DFT results

HSE06 on r²SCAN geometries predicts that B on Ga's site at the Ga core of the 30° Shockley partial in GaAs (space group F-43m) (Burgers vector 1/6⟨112⟩, line along ⟨110⟩, glide plane (111), core structure: glide set, with its core atoms paired along the line, one defect per 16.0 Å of line) (remark: not checked against measurements) has a lowest-formation-energy charge state in the dislocation core, EF at midgap of 0.00 e and a most stable charge state in the bulk with the Fermi level at mid-gap of 0.00 e. HSE06 on r²SCAN geometries gives Mo substituting for Si at the C-core vacancy-type Frank partial dislocation in SiC (space group P63mc) (4H polytype, b = 1/4[0001], ξ along ⟨11-20⟩, faulted (0001) plane, lowest-energy core among those searched, 12.3 Å line length per defect) (remark: not checked against measurements) a lowest-formation-energy charge state in the dislocation core, EF at midgap of 0.00 e, a most stable charge state in the bulk with the Fermi level at mid-gap of 0.00 e, a core-site defect level (+1/0) above bulk Ev of 1.01 eV, a (+2/+1) transition level above the bulk valence band maximum for the defect in bulk material of 0.54 eV, a (+1/0) transition level above the bulk valence band maximum for the defect in bulk material of 1.19 eV and a (0/-1) transition level above the bulk valence band maximum for the defect in bulk material of 3.08 eV. r²SCAN+rVV10 on r²SCAN geometries gives an interstitial Au solute atom in hydrogen-containing amorphous silicon nitride (SiN:H, 20% H) (EF at midgap) (remark: not checked against measurements; the glass is a bond-switching model; no lower charge was tried) an energetically favoured charge state of -1 e. HSE06 on r²SCAN geometries gives Se on Ge's site at the Lomer edge dislocation in Ge (space group Fd-3m) (Burgers vector 1/2⟨110⟩, line along ⟨110⟩, glide plane (001), core structure: 5/7 ring, one defect per 16.1 Å of line) (remark: not checked against measurements; an electronic state is unsure; the crystal between the cell's cores is strongly sheared) a thermodynamically stable defect charge state at the core, EF at 12% of the band gap above the VBM of 2 e, an equilibrium charge state q in the bulk for EF = E_VBM + 12% of Eg of 2 e, a (+2/+1) transition level above the bulk valence band maximum for the defect in bulk material of 0.35 eV and a (+1/0) transition level above the bulk valence band maximum for the defect in bulk material of 0.64 eV.